Q: What does HSE06@PBE give for tetragonal Zr2SrBaO6 [P4/mmm] (+0.75% biaxial strain in the (001) plane)?
A: The calculated smallest direct gap is 5.386 eV.

Q: What does HSE06@PBE give for hexagonal AlN [P63/mmc]?
A: The calculated band gap is 6.08 eV.
In the lab, AlN (hexagonal, P63mc) shows a band gap of 5.9 eV (293 K).

Task: estimate the SCAN result for SnGeTe2 [C2/m] (C2/m order) (remark: doubtful: it includes the strain energy of another functional's geometry).
Answer: energy relative to the C2 order 4.675 meV/atom

Task: estimate the DFT-PBE result for MnFeSn [P63/mmc] (remark: doubtful: it includes the strain energy of another functional's geometry).
Answer: energy of formation 0.18 eV per atom

Task: estimate the optB88-vdW result for NaGaSeTe [P63mc] (on the lattice of InGaSeTe).
Answer: density of states within about 0.2 eV of the Fermi level 0.981 states/eV per atom

Task: estimate the DFT-PBEsol result for CoCu [R-3m].
Answer: energy of formation 0.14 eV per atom

Task: estimate the DFT (LDA) result for Sn4S5Se3 [P3m1] (+1% biaxial strain in the (0001) plane) (remark: doubtful: the gap is so narrow that the bands may be inverted).
Answer: mean electron mass 0.30 electron masses

Task: estimate the GW (G0W0@PBEsol) result for ZrSiO4 [P-4m2] (on the lattice of ZrTiO4).
Answer: calculated smallest direct gap 2.155 eV

Q: What does SevenNet-0 (machine-learned potential) give for tetragonal SnInMg6 [P4/mmm]?
A: The lowest optical phonon at the zone centre (negative if imaginary) is 53.19 cm⁻¹.

Task: estimate the DFT-r2SCAN result for a sheet of HfSeTe (+1.5% biaxial strain in its plane).
Answer: electron affinity 4.66 eV

Task: estimate the GLLB-SC result for a sheet of InGaS2 (+1% uniaxial strain along a shortest lattice vector, other dimensions held).
Answer: hole mass (harmonic mean over directions) 3.632 m_e

Task: estimate the DFT-HSE06 result for tetragonal ScYN2 [P4/mmm].
Answer: calculated band gap 0.95 eV